Task: estimate the PBEsol result for Ti₃GaC (Cmcm, No. 63).
Answer: bulk modulus B_0 158 GPa

Task: estimate the SevenNet-0 (machine-learned potential) result for Co₂AlGe (P4/mmm, No. 123).
Answer: bulk modulus B_0 190 GPa

Q: What does rVV10 give for HfZrTiSe₆ (P312, No. 149)?
A: The bulk modulus B_0 is 36 GPa.

Task: estimate the PET-OMAD-S (machine-learned potential) result for LaAuSn (F-43m, No. 216).
Answer: bulk modulus B_0 74 GPa

Q: What does PBEsol give for SrPtZn₂ (R-3m, No. 166)?
A: The bulk modulus B_0 is 65 GPa.

Q: What does MACE-MPA-0 (machine-learned potential) give for NiZnTe (F-43m, No. 216)?
A: The bulk modulus B_0 is 79 GPa.

Task: estimate the PET-MAD-S 1.6 (machine-learned potential) result for ordered HgS₀.₇₅Te₀.₂₅ (Amm2, No. 38).
Answer: bulk modulus B_0 49 GPa

Task: estimate the PBEsol result for BaCdIn3 (I-4m2).
Answer: bulk modulus B_0 42 GPa

Task: estimate the MACE-MPA-0 (machine-learned potential) result for InAg6Al (P-6m2).
Answer: bulk modulus B_0 79 GPa

Task: estimate the LDA result for SrCaNI (R-3m, No. 166).
Answer: bulk modulus B_0 58 GPa

Task: estimate the PBEsol result for Cs₂TeCl₂Br₄ (I4/mmm, No. 139).
Answer: bulk modulus B_0 11 GPa

Q: What does PBEsol give for ordered Hg₀.₄Mg₀.₆S₀.₈Se₀.₂ (R3m, No. 160)?
A: The bulk modulus B_0 is 56 GPa.

Task: estimate the r2SCAN+rVV10 result for SnPbW₂S₈ (P1, No. 1).
Answer: bulk modulus B_0 30 GPa

Q: What does PBEsol give for CdLaCuGa₂ (I-4m2, No. 119)?
A: The bulk modulus B_0 is 84 GPa.

Task: estimate the PET-OMAD-S (machine-learned potential) result for WTaAl6 (C2/m).
Answer: bulk modulus B_0 137 GPa

Task: estimate the r2SCAN result for CdZn₅SSe₅ (Cm, No. 8).
Answer: bulk modulus B_0 64 GPa

Task: estimate the PBEsol result for LaY₂Cu₃O₆ (C2/m, No. 12).
Answer: bulk modulus B_0 122 GPa

Task: estimate the PBEsol+SOC result for K2Na2HgAs2 (R-3m).
Answer: bulk modulus B_0 18 GPa

Q: What does PBEsol give for Li2HgCl3I (P1)?
A: The bulk modulus B_0 is 14 GPa.

Q: What does rev-vdW-DF2 give for CaIr₂Al₃ (P4/mmm, No. 123)?
A: The bulk modulus B_0 is 117 GPa.

Q: What does PBEsol give for Sc₆InN₇ (Immm, No. 71)?
A: The bulk modulus B_0 is 208 GPa.

Q: What does PBEsol give for Ti₃TaCN₃ (P4/mmm, No. 123)?
A: The bulk modulus B_0 is 311 GPa.

Q: What does PBEsol give for face-centered cubic lithium metal?
A: The bulk modulus B_0 is 14 GPa.
In experiments on Li (Im-3m), the bulk modulus is 11.6 GPa (isothermal).

Q: What does MACE-MPA-0 (machine-learned potential) give for CsInTe₂ (I-4m2, No. 119)?
A: The bulk modulus B_0 is 19 GPa.